Calculated properties

We ran r2SCAN+rVV10 on the reaction Zr(OCH3)* + F* + Si(CH3)3(OCH3)(g) → Zr(OCH3)2* + SiF(CH3)3(g) at a top Zr atom (originally bonded to 6 F; already out on the surface, 6.4 Å from its lattice site) on fluorine-terminated m-ZrO2(-111) with a F surface density of 18.0 nm⁻² (in a rebuilt form of the surface, 1.33 nm² cell) (remark: not checked against measurements; includes a rearrangement of the surface; the surface has many rebuilt forms, and lower ones may exist; the surface is metastable, as it has a lower form) and found that its reaction energy of the ligand's uptake is -0.57 eV.